First-principles data

r2SCAN run on Ti6CoPt [I4/mmm], +1% biaxial strain in the (001) plane finished: strain energy = 1.905 meV per atom, ⟨σ∥⟩ (tension positive) = 2.014 GPa
MACE-MPA-0 (machine-learned potential) run on Ag₂In₂SnSb (silver indium tin antimonide) [No. 160] finished: K0 = 47 GPa
GLLB-SC run on B2NP, sheet, on the lattice of B2NAs finished: theoretical direct gap Eg,dir = 3.175 eV
HSE06 run on BaSrCuAsO [No. 6], Pm configuration, 64% heteroatomic pairs finished: a-axis length = 6.861 Å, lattice constant b = 4.144 Å, lattice parameter c = 8.541 Å, ρ_calc = 5.455 g/cc, mean NN distance = 2.345 Å
HLE17 run on GaAl₄PAs₄ [No. 160] finished: hole conductivity effective mass (directional harmonic mean) = 0.275 mₑ
r2SCAN+rVV10 run on ZnMn2SnO6 [R3], spins alternating (0001) planes finished: largest local spin magnetic moment μ_spin = 4.183 Bohr magnetons
r2SCAN run on MnGa₂PO₈ [No. 65] finished: electronic DOS in a window of about ±0.4 eV centered on the Fermi energy = 0.338 states/eV per atom, spin polarization ratio near the Fermi energy = 61.23 %, largest local spin magnetic moment μ_spin = 2.474 Bohr magnetons
TPSS run on Mg4ZnHgAs4 [P3m1], -3% uniaxial strain along [0001] finished: photon energy at which the absorption coefficient reaches 10 μm⁻¹ = 1.408 eV, optical reflectance for 589 nm light = 43.44 %, 589 nm refractive index = 4.402, extinction coefficient k at 589 nm = 1.396, 193 nm refractive index = 0.918, extinction coefficient k at 193 nm = 2.408